Simulation summary

formula & symmetry & functional & lowest optical-branch frequency at the BZ center (negative for an imaginary mode) [cm-1] \\
\hline
Pt1 Ta1 & Cmcm & BEEF-vdW & 83.51 \\